DFT results

L10 ZnNi by r2SCAN => interband contribution to ε$_2$ at 0.5 eV 12, interband contribution to ε$_2$ at 0.75 eV 19, interband contribution to ε$_2$ at 1 eV 23, interband contribution to ε$_2$ at 1.25 eV 22, interband contribution to ε$_2$ at 1.5 eV 19, interband contribution to ε$_2$ at 2 eV 13
K2CaCdP2 (Ibam) by HSE06 => calculated VBM–CBM gap 1.82 eV
IrTiO$_4$ (Cmmm) by r2SCAN => volume-normalized absorption cross section of a small nanosphere in water (400–700 nm) 13 μm²/μm³, volume-normalized absorption cross section of a small nanosphere in water (700–1350 nm) 11 μm²/μm³
LaScNi2 (R-3m) by r2SCAN => CIELAB lightness L* 81, a* (CIELAB colour) 3, CIELAB yellow-blue coordinate b* 6, CIELAB chroma C* 7
PuI$_2$F (R3m) by r2SCAN+rVV10 => first-neighbor distance r(Pu–F) 2.42 Å, first-neighbor distance r(I–F) 3.25 Å, first-neighbor distance r(Pu–I) 3.26 Å
Pd3AgAu12 (P4/mmm) by r2SCAN => PDOS(E$_F$) of palladium 4d orbitals per eV per atom of Pd 0.25, PDOS(E$_F$) of silver 4d orbitals per eV per atom of Ag 0.034, PDOS(E$_F$) of gold 5d orbitals per eV per atom of Au 0.14
Pt$_2$Rh$_5$Fe (I4/mmm) by r2SCAN => first-neighbor distance r(Fe–Rh) 2.65 Å, distance between nearest rhodium atoms 2.65 Å, distance between nearest platinum atoms 2.70 Å
Fe$_4$CaSr$_3$O$_{12}$ (Amm2) by r2SCAN+U => PDOS(E$_F$) of strontium 4d orbitals per eV per atom of Sr 0.003, PDOS(E$_F$) of calcium 3d orbitals per eV per atom of Ca 0.003, PDOS(E$_F$) of iron 3d orbitals per eV per atom of Fe 0.12, PDOS(E$_F$) of oxygen 2p orbitals per eV per atom of O 0.14
Sr3Zn3Al2 (Cmcm) by r2SCAN => zinc 3d occupation number per atom 10, occupied Zn 3d band centre relative to E$_F$ -7.25 eV, aluminum 3p occupation number per atom 3.4, occupied Al 3p band centre relative to E$_F$ -1.77 eV
Ga$_3$V$_2$Ti$_2$ (Cmmm) by r2SCAN => bare plasma frequency ω$_{pl}$ 3.84 eV, rms band velocity at the Fermi level 3.42 ×10⁵ m/s, product of resistivity and mean free path 12.3 ×10⁻¹⁶ Ω m², ħω_p,min 3.03 eV, maximum plasma frequency 4.73 eV, ρλ product along the best axis 9.28 ×10⁻¹⁶ Ω m²
CoCaP$_4$O$_{12}$ (C2/c) by r2SCAN+U shifted to the HSE06 gap => direct absorption edge (α = 1 μm⁻¹) 5.71 eV, calculated absorption onset energy minus bandgap 0.69 eV, direct absorption edge (α = 10 μm⁻¹) 8.81 eV, direct contribution to the absorption coefficient at 589 nm 0.00 per μm, ideal solar cell efficiency for a 0.5 μm thick absorber with direct absorption only 0.0 %
TiMnSn (P63/mmc) by r2SCAN => titanium 3d occupation number per atom 3.0, occupied Ti 3d band centre relative to E$_F$ -1.69 eV, manganese 3d occupation number per atom 5.7, occupied Mn 3d band centre relative to E$_F$ -3.20 eV, tin 5s occupation number per atom 1.4, occupied Sn 5s band centre relative to E$_F$ -8.53 eV
Li6Pt2O7 (P-1) by r2SCAN => atomisation energy per atom including spin-orbit effects 4.20 eV per atom
PbYInCl6 (P-31c) by r2SCAN+rVV10 => m*$_{DOS}$ (electrons) 1.6 m0, N$_C$ (300 K) 5.2e+19 per cm³, energy difference between the first and second conduction bands 0.03 eV, hole effective mass 2.5 m0, effective hole mass for density of states calculations 4.3 m0, valence band effective density of states N$_v$ at 300 K 2.2e+20 per cm³
C$_9$H$_{18}$N$_4$O$_6$ (P1) by r2SCAN+rVV10 => m*$_{DOS}$ (electrons) 11 m0, N$_C$ (300 K) 9.2e+20 per cm³, energy difference between the first and second conduction bands 0.29 eV, hole effective mass 8.1 m0, effective hole mass for density of states calculations 9.3 m0, valence band effective density of states N$_v$ at 300 K 7.1e+20 per cm³
tribasic copper chloride (C2/m) by r2SCAN => electron effective mass m* 2.50 m0
Hg$_6$Ge$_2$O$_7$ (C2/m) by r2SCAN => first-neighbor distance r(Ge–O) 1.73 Å, first-neighbor distance r(Hg–O) 2.13 Å
Ni$_4$YB$_2$ (P4$_2$/mnm) by r2SCAN => resistivity–mean free path product along the worst axis 23.4 ×10⁻¹⁶ Ω m²
Ni2RhP (Cmcm) by r2SCAN => mean atomic volume 11.5 Å³ per atom
spinel MgY$_2$Te$_4$ by r2SCAN+rVV10 => pressure coefficient of the band gap dE_g/dP -39.3 meV/GPa, calculated change in band gap per unit volumetric strain 1.76 eV, calculated derivative of the smallest direct gap with respect to ln V 1.76 eV, bulk modulus 44.8 GPa
Al$_3$NiSc$_3$Ge$_2$ (P-62m) by r2SCAN => mean interband ε″ (800–2500 nm) 18
La2Au3Al6 (P-62m) by r2SCAN => Re(ε) at 633 nm 6.0, ε$_2$ at 633 nm 16
InAg$_2$Mg$_2$ (C2/c) by r2SCAN => PDOS(E$_F$) of silver 4d orbitals per eV per atom of Ag 0.033, PDOS(E$_F$) of indium 5s orbitals per eV per atom of In 0.054, PDOS(E$_F$) of indium 5p orbitals per eV per atom of In 0.52
Ga$_3$Pd$_2$Y (P6/mmm) by r2SCAN => resistivity–mean free path product along the worst axis 13.3 ×10⁻¹⁶ Ω m²
C$_{14}$H$_{18}$ClN$_3$O$_4$ (P-1) by r2SCAN+rVV10 => first-neighbor distance r(H–Cl) 1.99 Å
Ru$_3$HfSc$_2$Si$_3$ (Amm2) by r2SCAN => mean atomic volume 15.4 Å³ per atom
In$_3$Au$_4$Ca$_2$ (Cmce) by r2SCAN => ΔH$_f$ -0.59 eV per atom
GdMnFeGe2 (I-4m2) by r2SCAN => first-neighbor distance r(Fe–Ge) 2.47 Å, first-neighbor distance r(Mn–Ge) 2.47 Å, first-neighbor distance r(Gd–Ge) 3.11 Å
CaMn2Ge2 (I4/mmm) by r2SCAN => slope of ln(magnetic moment) vs. ln(volume) 0.56, bulk modulus 66.2 GPa
sodium tetrachloroiodate (C2/c) by r2SCAN+rVV10 (remark: elastically unstable) => mass density 2.73 g cm⁻³
Hg$_2$BiNa$_3$O$_6$ (C2/m) by r2SCAN => mean atomic volume 13.6 Å³ per atom
Mn$_2$Na$_{10}$O$_9$ (P-1) by r2SCAN+U => manganese 3d occupation number per atom 4.9, centroid of the occupied Mn 3d PDOS (E$_{VBM}$ = 0) -4.34 eV, oxygen 2p occupation number per atom 5.2, centroid of the occupied O 2p PDOS (E$_{VBM}$ = 0) -2.89 eV